[HSE] C_Si near the SiO2/4H-SiC polar-face interfaces (model 3), 0.8 Å into 4H-SiC from interface 1, the Si face (0001) against SiO2, site bonded to 3 C + 1 O (remark: one site in one model; its rebonding leaves an atom further out short of a bond; this method missed its lab check): disproportionation energy U_eff for 2 D^q → D^(q+1) + D^(q−1), q = +1 = -0.40 eV
[HSE] O_i in the interfacial region of SiO2 on Si(111), 5.6 Å deep in the amorphous SiO2 measured from interface #2, number of Si bonds 2 for charge 0 e and 2 for charge -2 e (remark: one site in one model; the defect moves or rebonds away from this site; its depth differs with its charge; this method missed its lab check): disproportionation energy U_eff for 2 D^q → D^(q+1) + D^(q−1), q = -1 = -0.41 eV
[TASK] interstitial H near the interface of monoclinic HfO2(001) on amorphous SiO2, 0.2 Å into the amorphous SiO2 from interface 2, bonded to 1 O at charge +2, bonded to 1 Hf + 1 Si at charge -1 (remark: one site in one model; includes a wider rearrangement of the stack; its rebonding leaves an atom further out short of a bond; the H stays a proton, with its electrons on the stack's own atoms; the same calculation in HSE06 missed its lab check): disproportionation energy U_eff for 2 D^q → D^(q+1) + D^(q−1), q = +1 = 4.38 eV, disproportionation energy U_eff for 2 D^q → D^(q+1) + D^(q−1), q = 0 = -0.57 eV
[HISS] O vacancy near the interface of SiO2 on polar Al0.25Ga0.75N surfaces, 1.0 Å into the a-SiO2 layer from interface 1 with the (0001) metal face of Al0.25Ga0.75N, bonded to 1 Al and 1 Si (remark: one site in one model; includes a wider rearrangement of the stack; the same calculation in HSE06 missed its lab check): disproportionation energy U_eff for 2 D^q → D^(q+1) + D^(q−1), q = +1 = -0.77 eV
[TASK] O vacancy near the o-HfO2(100)/a-Al2O3 interface, 3.9 Å deep in the a-Al2O3 layer measured from interface 2, bonded to 3 Al (remark: one site in one model; a nearby site is lower; a lower state of another sort isn't counted; includes a wider rearrangement of the stack; not converged with the cell's size; a lower structure may be missing; the same calculation in HSE06 missed its lab check): disproportionation energy U_eff for 2 D^q → D^(q+1) + D^(q−1), q = +1 = -1.40 eV
[HISS] vacant Ge site near the boundary between Al2O3 and a Ge(001) substrate, Al2O3/Ge(001) interface 1 at the upper face of the Ge, 4.7 Å deep in Ge, site with Ge coordination number 4 (remark: one site in one model; not converged with the cell's size; the same calculation in HSE06 missed its lab check): disproportionation energy U_eff for 2 D^q → D^(q+1) + D^(q−1), q = 0 = 0.32 eV, disproportionation energy U_eff for 2 D^q → D^(q+1) + D^(q−1), q = -1 = -0.21 eV, disproportionation energy U_eff for 2 D^q → D^(q+1) + D^(q−1), q = -2 = 0.69 eV